Simulation summary

NTa3 (P6322) | r2SCAN meta-GGA | magnetic moment per atom: 0.00 μB/atom
Al2O7V2 (C2/c) | HSE06 hybrid DFT (remark: the magnetic order is undecided) | largest atom-resolved magnetic moment: 0.73 μB | μ0M: 0.19 T | lowest energy among non-FM spin configurations, referenced to FM: -1 meV per magnetic atom
O6TiV2 (Fdd2) | r2SCAN+U | E(lowest non-altermagnetic order) − E(lowest altermagnetic order): -21.5 meV per magnetic atom
O3RuTi (R3c) | r2SCAN+U | magnetic moment per atom: 0.00 μB/atom
Bi11Fe12K4LiO38 (F-43m) | r2SCAN+rVV10 | incompressibility: 96 GPa
orthorhombic lithium tetrahydridoborate | r2SCAN meta-GGA | modulus of elasticity in shear: 5 GPa | Young's modulus: 14 GPa
MoN5Y3 (Pnma) | r2SCAN meta-GGA | formation enthalpy: -1.49 eV per atom
Pd6VSe2S6 (R3), (10-11) surface | r2SCAN meta-GGA (remark: may be polar) | γ_surf: 0.73 J/m^2
N2O7Pt (P42/m), spin polarisation off | r2SCAN+rVV10 | crystal density: 4.06 g/cm3 | crystal binding energy relative to isolated atoms: 3.81 eV per atom
F2K2O5SrTc2 (P4/nmm) | r2SCAN meta-GGA | largest atom-resolved magnetic moment: 1.43 μB | μ0M: 0.00 T | lowest energy among non-FM spin configurations, referenced to FM: -360 meV per magnetic atom
sulphur monoxide (I4) | r2SCAN+rVV10 | volume per atom: 19.7 A^3/atom
Zr4CoPd4Sn4 (P-43m), double counting: fixed, bands: r2scan, kelvin: 600 | r2SCAN+DMFT at 600 K with a fixed double counting | DMFT magnetic-ion character of the band-edge states (lesser of the two edge values, 0 if there is no gap or a broad band defines it): 0.00 %
α-gallium germanium telluride | r2SCAN+D4 | volume per atom: 27.8 A^3/atom
Cu2Mg3O5 (C2) | r2SCAN+U | modulus of elasticity in shear: 86 GPa | Young's modulus: 219 GPa
MnSi2Ta (Immm) | r2SCAN meta-GGA | volume per atom: 13.3 A^3/atom
lithium hydride (F-43m) | HSEsol | magnetic moment per atom: 0.00 μB/atom
Li2Ba4TiTcO6F6 (I4/mmm) | HSE06 hybrid DFT | calculated Eg^dir: 2.64 eV
CmSBr (Pmmn) | r2SCAN+rVV10 | modulus of elasticity in shear: 14 GPa | Young's modulus: 35 GPa
Gd2O5Ru (C2/m) | r2SCAN+rVV10 | calculated Eg^dir: 0.06 eV
Bi8IrO15 (Cm) | r2SCAN meta-GGA | formation enthalpy: -1.17 eV per atom
AuCs4In5Rb4Tl6 (R-3) | r2SCAN+rVV10 | incompressibility: 14 GPa
ordered Sr0.6Ca0.4O (P-3m1) | r2SCAN meta-GGA | crystal density: 4.45 g/cm3 | E_hull (compound itself excluded from the hull): 27 meV per atom | crystal binding energy relative to isolated atoms: 5.42 eV per atom
TiGeNOF9 (P213) | HSE06 hybrid DFT | calculated Eg^dir: 5.20 eV
CuNiHfO4 (P2/c) | r2SCAN+U | largest atom-resolved magnetic moment: 1.66 μB | μ0M: 0.03 T | lowest energy among non-FM spin configurations, referenced to FM: -31 meV per magnetic atom
FeHfNiO5 (P21/c) | r2SCAN+U+rVV10 | volume per atom: 10.2 A^3/atom
Ba4O18Sn3Sr2Tc3 (P4/mbm) | HSE06 hybrid DFT | magnetic moment per atom: 0.00 μB/atom
Ga2HfN5Ta (Pc) | r2SCAN meta-GGA | calculated VBM–CBM gap: 1.85 eV
Rb3TlAt4 (R-3m), (01-12) surface | r2SCAN+rVV10 | γ_surf: 0.23 J/m^2
Mn2O6Si (Pnnm) | r2SCAN+U | crystal density: 4.93 g/cm3
AlGa2O6Sc (R3) | r2SCAN meta-GGA | formation enthalpy: -2.79 eV per atom
SrFe4O7 (C2/c) | r2SCAN+U | calculated VBM–CBM gap: 3.11 eV
alpha-tin(II) oxide (P4/nmm) | r2SCAN+rVV10 | crystal density: 6.52 g/cm3 | crystal binding energy relative to isolated atoms: 4.58 eV per atom; vs measured: density = 6.25 g/cm³ (tetragonal, PbO (red) type), cohesive energy = 4.3188 eV per atom (tetragonal, 0 K)